Computed values

At the HSE06 on r2SCAN geometries level, an In atom (neighbours O at 2.14, 2.15, 2.18, 2.33 and 2.54 Å; nearest metal Zn at 2.99 Å; 2.01 Å from the defect) with the most spin in its sphere at an O vacancy (charge +1; the missing O was bonded to 2 In and 1 Zn; nearest metals In at 2.0 Å, In at 2.0 Å, Zn at 2.2 Å, Zn at 3.1 Å and Ga at 3.1 Å) in low-density amorphous InGaZnO₄ (5.24 g/cm³) (remark: not checked against measurements; a learned potential made the glass; this method's Ga and In couplings were 30 to 70% too small in two measured radicals; the isotropic part lacks core polarization; this form is never the stable one in HSE06) shows an isotropic ¹¹⁵In hyperfine coupling of 3400 MHz, a principal ¹¹⁵In hyperfine value (smallest in size) of 3333 MHz, a principal ¹¹⁵In hyperfine value (middle in size) of 3335 MHz and a principal ¹¹⁵In hyperfine value (largest in size) of 3531 MHz.